According to HSE06, RuRh3 [Pm-3m] (remark: doubtful: it includes the strain energy of another functional's geometry) has an energy of formation of 0.06 eV/atom.
At the r2SCAN+D3(BJ) level, Hf3S2SeTe3 [P31m] shows an energy of formation of -1.37 eV/atom.
According to HSE06, Ir2Cu3Al5 [C2/m] has an energy of formation of -0.55 eV/atom.
According to SevenNet-0 (machine-learned potential), Pb4CdSeS2Te2 [C2/m] has an energy of formation of -0.47 eV/atom.
According to r2SCAN, CoPTe [P2_1/c] (remark: doubtful: it includes the strain energy of another functional's geometry) has an energy of formation of -0.29 eV/atom.
According to HSE06, Na2PtS2 [Immm] (remark: doubtful: it includes the strain energy of another functional's geometry) has an energy of formation of -1.00 eV/atom.
At the r2SCAN+SOC level, YZr2Ga [Cmcm] shows an energy of formation of -0.38 eV/atom.
According to rVV10, a 2D slab of ordered Hf0.75Zr0.25Se1.5Te0.5 [Cm] (1-layer-thick film) has an energy of formation of -1.05 eV/atom.
According to vdW-DF3-opt1, ordered Sr0.5Ca0.5Cu2Al3 [P6/mmm] (remark: doubtful: it includes the strain energy of another functional's geometry) has an energy of formation of -0.34 eV/atom.
According to HSE06, Ba4PoI4 [C2/m] (remark: doubtful: it includes the strain energy of another functional's geometry) has an energy of formation of -1.78 eV/atom.
At the PET-MAD-S 1.6 (machine-learned potential) level, LiAg3Pb4Te4F4 [I-42m] shows an energy of formation of -1.21 eV/atom.
According to HSE06, Co4Pt6Ni2Cu3Au [P1] (remark: doubtful: it includes the strain energy of another functional's geometry) has an energy of formation of -0.23 eV/atom.
At the HSE06 level, VHf2Se6 [P-31m] (remark: doubtful: it includes the strain energy of another functional's geometry) shows an energy of formation of -1.27 eV/atom.
According to HSE06, Sb3AsAg4Se8 [R-3m] (remark: doubtful: it includes the strain energy of another functional's geometry) has an energy of formation of -0.16 eV/atom.
According to r2SCAN, Ta2Nb3Ge [Cmmm] has an energy of formation of -0.16 eV/atom.
According to r2SCAN, RbO8 [C2/m] (remark: doubtful: it includes the strain energy of another functional's geometry) has an energy of formation of -0.24 eV/atom.